- cubic Al (Fm-3m), under equibiaxial tensile strain in the (110) plane, relaxed along the normal: r2SCAN (remark: past the first instability in r2SCAN) strain energy at 14% biaxial strain 222.7 meV atom⁻¹, strain energy at 16% biaxial strain 275.1 meV atom⁻¹, strain energy at 18% biaxial strain 329.2 meV atom⁻¹, strain energy at 20% biaxial strain 383.9 meV atom⁻¹, strain energy at 22% biaxial strain 438.8 meV atom⁻¹
- cubic Cu (Fm-3m), tensile axis ∥ [210], all other σ_ij = 0: r2SCAN deformation energy ΔE at 10% strain in tension 28.9 meV atom⁻¹
- cubic C (Fd-3m), shear plane (111), shear direction [1-10], remaining stresses zero: r2SCAN deformation energy (21% strain in shear) 380.2 meV atom⁻¹, deformation energy (24.5% strain in shear) 503.3 meV atom⁻¹, deformation energy (28% strain in shear) 635.7 meV atom⁻¹, deformation energy (29% strain in shear) 675.7 meV atom⁻¹, deformation energy (29.8% strain in shear) 705.4 meV atom⁻¹, deformation energy (30.6% strain in shear) 740.5 meV atom⁻¹
- hexagonal N4Si3 (P63/m), β-Si3N4 type, [10-11] tension, other stress components relaxed: r2SCAN deformation energy ΔE at 1% strain in tension 1.1 meV atom⁻¹, deformation energy ΔE at 2.5% strain in tension 6.7 meV atom⁻¹, deformation energy ΔE at 5% strain in tension 26.8 meV atom⁻¹, deformation energy ΔE at 7.5% strain in tension 60.1 meV atom⁻¹, deformation energy ΔE at 10% strain in tension 106.0 meV atom⁻¹, deformation energy ΔE at 12.5% strain in tension 163.8 meV atom⁻¹
- tetragonal MoSi2 (I4/mmm), C11b phase, strained along the (110) normal, no lateral cell relaxation: r2SCAN deformation energy ΔE at 1.2% strain in tension 2.7 meV atom⁻¹, deformation energy ΔE at 3% strain in tension 16.3 meV atom⁻¹, deformation energy ΔE at 6% strain in tension 60.3 meV atom⁻¹, deformation energy ΔE at 9% strain in tension 125.3 meV atom⁻¹
- cubic Ge (Fd-3m), tensile axis ∥ [221], all other σ_ij = 0: r2SCAN deformation energy ΔE at 1% strain in tension 1.0 meV atom⁻¹, deformation energy ΔE at 2.5% strain in tension 6.4 meV atom⁻¹, deformation energy ΔE at 5% strain in tension 23.8 meV atom⁻¹, deformation energy ΔE at 7.5% strain in tension 50.5 meV atom⁻¹, deformation energy ΔE at 10% strain in tension 85.1 meV atom⁻¹, deformation energy ΔE at 12.5% strain in tension 125.0 meV atom⁻¹
- Si (Fd-3m), ordered alloy with B on 1 of 8 Si sites, neutral Si7B cell of symmetry P-43m, in shear on (111) along [11-2], other stresses relaxed: r2SCAN deformation energy (21% strain in shear) 106.7 meV atom⁻¹, deformation energy (24.5% strain in shear) 143.4 meV atom⁻¹, deformation energy (28% strain in shear) 182.0 meV atom⁻¹, deformation energy (31.5% strain in shear) 221.3 meV atom⁻¹, deformation energy (35% strain in shear) 263.7 meV atom⁻¹, deformation energy (36.8% strain in shear) 284.9 meV atom⁻¹
- hexagonal GaN (P63mc), hexagonal wurtzite, tensile loading parallel to [0001], cell otherwise free to deform: r2SCAN deformation energy ΔE at 13.4% strain in tension 193.6 meV atom⁻¹, deformation energy ΔE at 15% strain in tension 232.8 meV atom⁻¹, deformation energy ΔE at 17.5% strain in tension 287.1 meV atom⁻¹
- cubic NTa (Fm-3m), tensile axis ∥ [111], all other σ_ij = 0: r2SCAN (remark: in r2SCAN the structure is unstable, or nearly so, even before it's strained) deformation energy ΔE at 30% strain in tension 462.5 meV atom⁻¹, deformation energy ΔE at 32.5% strain in tension 566.8 meV atom⁻¹, deformation energy ΔE at 35% strain in tension 680.7 meV atom⁻¹, deformation energy ΔE at 37.5% strain in tension 803.2 meV atom⁻¹, deformation energy ΔE at 40% strain in tension 933.3 meV atom⁻¹, deformation energy ΔE at 42.5% strain in tension 1069.4 meV atom⁻¹
- cubic Ir (Fm-3m), uniaxial deformation normal to the (100) planes, Poisson effect suppressed: r2SCAN deformation energy ΔE at 1.2% strain in tension 4.0 meV atom⁻¹, deformation energy ΔE at 3% strain in tension 23.9 meV atom⁻¹, deformation energy ΔE at 6% strain in tension 89.4 meV atom⁻¹, deformation energy ΔE at 9% strain in tension 187.5 meV atom⁻¹
- hexagonal Ti (P63/mmc), tensile axis ∥ [0001], all other σ_ij = 0: r2SCAN (remark: in r2SCAN the structure is unstable, or nearly so, even before it's strained) deformation energy ΔE at 30% strain in tension 441.4 meV atom⁻¹, deformation energy ΔE at 32.5% strain in tension 496.3 meV atom⁻¹, deformation energy ΔE at 35% strain in tension 552.9 meV atom⁻¹, deformation energy ΔE at 37.5% strain in tension 610.7 meV atom⁻¹, deformation energy ΔE at 40% strain in tension 669.2 meV atom⁻¹, deformation energy ΔE at 42.5% strain in tension 728.0 meV atom⁻¹
- cubic Au (Fm-3m), tensile axis ∥ [110], all other σ_ij = 0: r2SCAN deformation energy ΔE at 7.5% strain in tension 6.3 meV atom⁻¹
- cubic Pd (Fm-3m), tensile axis ∥ [110], all other σ_ij = 0: r2SCAN (remark: a lower, probably false magnetic state was set aside; run without spin, though a magnetic state lies lower at the highest stress) deformation energy ΔE at 8.1% strain in tension 17.0 meV atom⁻¹, deformation energy ΔE at 8.8% strain in tension 19.0 meV atom⁻¹, deformation energy ΔE at 9.4% strain in tension 21.0 meV atom⁻¹, deformation energy ΔE at 10% strain in tension 23.1 meV atom⁻¹, deformation energy ΔE at 10.6% strain in tension 25.1 meV atom⁻¹, deformation energy ΔE at 11.2% strain in tension 27.1 meV atom⁻¹
- La2O3 (P-3m1), A-type structure, in shear on (10-11) along [-12-10], other stresses relaxed: r2SCAN (remark: the indices depend on the axes' setting, which may be turned 180° about c from the usual one) deformation energy (1.4% strain in shear) 0.2 meV atom⁻¹, deformation energy (3.5% strain in shear) 1.3 meV atom⁻¹, deformation energy (7% strain in shear) 5.1 meV atom⁻¹, deformation energy (10.5% strain in shear) 11.6 meV atom⁻¹, deformation energy (14% strain in shear) 20.8 meV atom⁻¹, deformation energy (17.5% strain in shear) 32.5 meV atom⁻¹
- RuAl (Pm-3m), in shear on (123) along [-1-11], other stresses relaxed: r2SCAN (remark: past the first instability in r2SCAN) deformation energy (21% strain in shear) 166.3 meV atom⁻¹, deformation energy (24.5% strain in shear) 217.8 meV atom⁻¹, deformation energy (26.2% strain in shear) 243.3 meV atom⁻¹, deformation energy (28% strain in shear) 266.9 meV atom⁻¹
- SiC (P63mc), 4H polytype, in hydrostatic tension: r2SCAN E_strain at 0.8% mean linear strain 4.0 meV atom⁻¹, E_strain at 2% mean linear strain 24.7 meV atom⁻¹, E_strain at 4% mean linear strain 93.7 meV atom⁻¹, E_strain at 6% mean linear strain 199.5 meV atom⁻¹, E_strain at 8% mean linear strain 335.4 meV atom⁻¹, E_strain at 10% mean linear strain 495.7 meV atom⁻¹
- tetragonal Si2W (I4/mmm), C11b, compression ∥ [100], all other σ_ij = 0: r2SCAN (remark: past the first instability in r2SCAN) strain energy at 12% compressive strain 278.9 meV atom⁻¹, strain energy at 14% compressive strain 378.6 meV atom⁻¹, strain energy at 14.5% compressive strain 404.8 meV atom⁻¹
- cubic CoSi2 (Fm-3m), cubic fluorite phase, isotropic in-plane tensile strain in (100), stress-free along the normal: r2SCAN (remark: past the first instability in r2SCAN) strain energy at 26% biaxial strain 953.8 meV atom⁻¹, strain energy at 28% biaxial strain 1065.5 meV atom⁻¹, strain energy at 30% biaxial strain 1176.8 meV atom⁻¹
- hexagonal OZn (P63mc), B4 structure, fully relaxed (pure) shear in the (0001)[1-100] system: r2SCAN deformation energy (21% strain in shear) 58.0 meV atom⁻¹, deformation energy (24.5% strain in shear) 77.0 meV atom⁻¹, deformation energy (28% strain in shear) 97.6 meV atom⁻¹, deformation energy (31.5% strain in shear) 119.0 meV atom⁻¹, deformation energy (35% strain in shear) 140.3 meV atom⁻¹, deformation energy (38.5% strain in shear) 159.5 meV atom⁻¹
- tetragonal BaO3Ti (P4mm), tetragonal perovskite structure, in shear on (001) along [010], other stresses relaxed: r2SCAN (remark: in r2SCAN the structure is unstable, or nearly so, even before it's strained) deformation energy (1.4% strain in shear) -1.3 meV atom⁻¹, deformation energy (1.92% strain in shear) -0.7 meV atom⁻¹, deformation energy (2.4% strain in shear) 0.0 meV atom⁻¹, deformation energy (3.5% strain in shear) 2.3 meV atom⁻¹, deformation energy (7% strain in shear) 16.5 meV atom⁻¹, deformation energy (10.5% strain in shear) 39.1 meV atom⁻¹
- Ga2O3 (C2/m), β-gallia-type structure, axes b < c < a, β = 104°, in tension along [10-1], other stresses relaxed: r2SCAN (remark: past the first instability in r2SCAN) deformation energy ΔE at 10% strain in tension 57.2 meV atom⁻¹, deformation energy ΔE at 10.6% strain in tension 63.3 meV atom⁻¹, deformation energy ΔE at 11.2% strain in tension 68.9 meV atom⁻¹, deformation energy ΔE at 12.5% strain in tension 78.6 meV atom⁻¹
- LiTaO3 (R3c), LiNbO3-type structure, in uniaxial strain normal to (11-20), lateral lattice held: r2SCAN deformation energy ΔE at 12% strain in tension 74.5 meV atom⁻¹, deformation energy ΔE at 15% strain in tension 99.4 meV atom⁻¹, deformation energy ΔE at 18% strain in tension 123.4 meV atom⁻¹
- AlN (P63mc), ordered alloy with S on 1 of 8 N sites, wurtzite structure, neutral Al8N7S cell of symmetry P3m1, in shear on (10-10) along [-12-10], other stresses relaxed: r2SCAN (remark: run without spin, though a magnetic state lies lower at the highest stress) deformation energy (21% strain in shear) 158.2 meV atom⁻¹, deformation energy (22.8% strain in shear) 180.7 meV atom⁻¹, deformation energy (24.5% strain in shear) 203.3 meV atom⁻¹, deformation energy (28% strain in shear) 246.7 meV atom⁻¹
- cubic GaP (F-43m), tensile axis ∥ [110], all other σ_ij = 0: r2SCAN deformation energy ΔE at 30% strain in tension 439.7 meV atom⁻¹, deformation energy ΔE at 32.5% strain in tension 484.6 meV atom⁻¹
- TiN (Fm-3m), in uniaxial strain normal to (110), lateral lattice held: r2SCAN (remark: run without spin, though a magnetic state lies lower at the highest stress) deformation energy ΔE at 1.2% strain in tension 2.4 meV atom⁻¹, deformation energy ΔE at 3% strain in tension 14.2 meV atom⁻¹, deformation energy ΔE at 6% strain in tension 52.6 meV atom⁻¹
- W (Im-3m), in biaxial tension in (111), equal strains in the plane, free along its normal: r2SCAN (remark: past the first instability in r2SCAN) strain energy at 12% biaxial strain 667.4 meV atom⁻¹, strain energy at 14% biaxial strain 870.2 meV atom⁻¹, strain energy at 16% biaxial strain 1086.1 meV atom⁻¹, strain energy at 18% biaxial strain 1310.9 meV atom⁻¹, strain energy at 20% biaxial strain 1540.4 meV atom⁻¹, strain energy at 22% biaxial strain 1771.2 meV atom⁻¹
- LiNbO3 (R3c), LiNbO3-type structure, in compression along [0001], other stresses relaxed: r2SCAN strain energy at 12% compressive strain 105.4 meV atom⁻¹, strain energy at 14% compressive strain 144.8 meV atom⁻¹, strain energy at 16% compressive strain 190.9 meV atom⁻¹
- hexagonal CW (P-6m2), WC-type crystal, [1-100] shear loading on (0001), cell otherwise free to relax: r2SCAN deformation energy (1.4% strain in shear) 2.0 meV atom⁻¹, deformation energy (3.5% strain in shear) 12.6 meV atom⁻¹, deformation energy (7% strain in shear) 49.6 meV atom⁻¹, deformation energy (10.5% strain in shear) 108.7 meV atom⁻¹, deformation energy (12.2% strain in shear) 144.8 meV atom⁻¹, deformation energy (14% strain in shear) 184.0 meV atom⁻¹
- ZrB2 (P6/mmm), AlB2-type structure, in shear on (0001) along [1-100], other stresses relaxed: r2SCAN deformation energy (21% strain in shear) 312.7 meV atom⁻¹
- SrTiO3 (Pm-3m), cubic perovskite structure, in tension along [100], other stresses relaxed: r2SCAN (remark: in r2SCAN the structure is unstable, or nearly so, even before it's strained) deformation energy ΔE at 1% strain in tension 1.1 meV atom⁻¹, deformation energy ΔE at 2.5% strain in tension 6.4 meV atom⁻¹, deformation energy ΔE at 5% strain in tension 23.6 meV atom⁻¹, deformation energy ΔE at 7.5% strain in tension 48.8 meV atom⁻¹, deformation energy ΔE at 10% strain in tension 80.1 meV atom⁻¹, deformation energy ΔE at 12.5% strain in tension 115.8 meV atom⁻¹
- cubic Mo (Im-3m), shear plane (110), shear direction [1-10], remaining stresses zero: r2SCAN deformation energy (17.5% strain in shear) 213.7 meV atom⁻¹, deformation energy (18.4% strain in shear) 230.2 meV atom⁻¹, deformation energy (19.2% strain in shear) 245.9 meV atom⁻¹, deformation energy (21% strain in shear) 274.8 meV atom⁻¹
- cubic MgO (Fm-3m), tensile axis ∥ [111], all other σ_ij = 0: r2SCAN deformation energy ΔE at 1% strain in tension 1.1 meV atom⁻¹, deformation energy ΔE at 2.5% strain in tension 6.5 meV atom⁻¹, deformation energy ΔE at 5% strain in tension 25.7 meV atom⁻¹, deformation energy ΔE at 7.5% strain in tension 57.0 meV atom⁻¹, deformation energy ΔE at 10% strain in tension 99.9 meV atom⁻¹, deformation energy ΔE at 12.5% strain in tension 153.5 meV atom⁻¹